VASP (LDA) predicts that In knocked out of AlAs at +2.4% strain has a threshold displacement energy of 9.94 eV, a Frenkel pair energy of 5.23 eV, a barrier height for the return path of 0.298 eV and a volume change due to lattice relaxation around the pair of -1.12 Å3.